Computed values

Ru(cymene)(tmm) adsorbed on Ru(0001) precovered with 5.0 H per nm², 1.59 nm² cell, cymene: p-cymene, tmm: trimethylenemethane; rev-vdW-DF2 (remark: the search may have missed a lower arrangement of the layer); net Bader charge on the adsorbate -0.01 e; work function change on adsorption -1.21 eV; highest harmonic wavenumber of the adsorbate 3121 cm-1
(benzene)(1,3-cyclohexadiene)ruthenium adsorbed on amorphous SiO2 with 4.1 OH per nm², coverage 0.69 × 10¹⁴ cm⁻², molecular state; r2SCAN+rVV10 (remark: one small patch, and a learned potential made the glass; the surface is metastable, as it has a lower form); net Bader charge on the adsorbate 0.09 e; vacuum level shift on adsorption -0.23 eV
CH₂CHCH on Rh(111); rev-vdW-DF2; net Bader charge on the adsorbate -0.20 e; work function change on adsorption (one adsorbate per 1.01 nm²) -0.57 eV; highest harmonic wavenumber of the adsorbate 3076 cm-1
HI adsorbed on Mo(110) precovered with 6.2 Br per nm², 1.12 nm² cell; rev-vdW-DF2; net Bader charge on the adsorbate -0.05 e; work function change on adsorption -0.18 eV; highest harmonic wavenumber of the adsorbate 1593 cm-1
SiHMe3 adsorbed on Si(100)-(2×1), with one F on each dimer atom, coverage 0.85 × 10¹⁴ cm⁻², molecular state; r2SCAN+rVV10 (remark: at best metastable, as a reacted form is lower in r2SCAN+rVV10); net Bader charge on the adsorbate 0.06 e; vacuum level shift on adsorption -0.46 eV
Cu(acac) adsorbed on Cu(111), acac: acetylacetonate; rev-vdW-DF2; net Bader charge on the adsorbate -0.20 e; work function change on adsorption (one adsorbate per 0.9 nm²) -0.85 eV; highest harmonic wavenumber of the adsorbate 3106 cm-1
TiF4 adsorbed on bare Ir(111), coverage 0.98 per nm², intact; r2SCAN+rVV10; net Bader charge on the adsorbate -0.38 e; work function change on adsorption 0.61 eV
CNH adsorbed on Al-terminated theta-CuAl₂(001); rev-vdW-DF2; net Bader charge on the adsorbate -2.45 e; work function change on adsorption (one adsorbate per 1.46 nm²) -0.18 eV; highest harmonic wavenumber of the adsorbate 3310 cm-1
MoF₆ adsorbed on the clean anatase TiO₂(101) surface, coverage 0.86 × 10¹⁴ cm⁻², molecular state; r2SCAN+rVV10 (remark: at best metastable, as a reacted form is lower in r2SCAN+rVV10); net Bader charge on the adsorbate -0.25 e; vacuum level shift on adsorption 0.71 eV
Ni(CH3CH(CH3)NC(CH3)NC(CH3)CH3) adsorbed on Ni-terminated δ-Ni2Si(100) (axes b < a < c); rev-vdW-DF2; net Bader charge on the adsorbate -0.21 e; work function change on adsorption (one adsorbate per 1.57 nm²) -1.01 eV; highest harmonic wavenumber of the adsorbate 3069 cm-1